Calculated properties

r²SCAN+rVV10 predicts that ErNbN2 [P63/mmc] has a formation energy from the elements of -1.84 eV per atom. DFT-r2SCAN gives the hexagonal Co2 Er3 Ga4 (21-30) surface [P-6] a surface energy σ of 1.48 J/m2. DFT-HSE06 gives tetragonal Gd2 Ni2 O5 [P4/mmm] (remark: the magnetic order is undecided) a largest local moment of 6.98 Bohr magnetons and a volume magnetization μ_0M of 0.00 T. r²SCAN+DMFT at 600 K with a fixed double counting predicts that rhombohedral Li2 Ni2 Si1 [R-3m] has a relative DMFT spectral weight of the magnetic ions at the poorer gap edge (taken as 0 for no gap or a gap set by a wide band) of 0.00 %.